HISS predicts that rhombohedral K<sub>3</sub>Cs<sub>3</sub>TeS<sub>2</sub>Se<sub>3</sub> [R3, no. 146] has a computed band gap of 2.29 eV.
PBEsol gives orthorhombic Mg<sub>3</sub>STe<sub>2</sub> [Imm2, no. 44] a computed band gap of 1.90 eV.
PBEsol+DMFT predicts that rhombohedral TiVCN [R-3m, no. 166] has a computed band gap of 0.00 eV.
LDA (VWN) gives trigonal PtLaSbO<sub>6</sub> [P312, no. 149] (+1.6% biaxial strain in the (0001) plane) a computed band gap of 2.18 eV.